Calculated properties

| Crystal | Symmetry | Case | Functional | Average nearest-neighbor outward relaxation at the defect site [Å] | Largest displacement magnitude among host-lattice atoms [Å] |
|---|---|---|---|---|---|
| CuIn5Se8 | F-43m, no. 216 | neutral vacant In site (Va_{In}) (4-fold site), 28-atom simulation cell | r2SCAN meta-GGA | -0.110 | 0.207 |
| NbC | I4/mmm, no. 139 | neutral vacant C site (Va_{C}), (001)-oriented, in-plane biaxial strain of +1.6%, supercell size 32 atoms | DFT (PBE) | 0.138 | 0.149 |
| CoNiSi4 | R-3m, no. 166 | neutral antisite Si on the Ni sublattice (Si_{Ni}), 24-atom simulation cell | r2SCAN meta-GGA | 0.093 | 0.096 |
| ordered Sn0.2Si0.3Ge0.5 | Cm, no. 8 | neutral vacant Si site (Va_{Si}) (next to 4 Ge), 30-atom simulation cell | DFT (PBE) | -0.273 | 0.502 |
| TiN | I4/mmm, no. 139 | neutral vacant N site (Va_{N}), (001)-oriented, in-plane biaxial strain of +3%, supercell size 32 atoms | DFT (PBE) | 0.117 | 0.134 |
| LaNi2B2C | I4/mmm | neutral La vacancy, 30-atom cell | DFT (PBEsol) | 0.011 | 0.064 |
| ordered Si0.5Ge0.5 | P3m1, no. 156 | neutral antisite Ge on the Si sublattice (Ge_{Si}) (next to 1 Ge and 3 Si), 24-atom simulation cell | DFT (PBE) | 0.039 | 0.047 |
| HfVO4 | Cmmm | neutral Hf-on-V antisite, 24-atom cell | DFT (PBEsol) | 0.104 | 0.119 |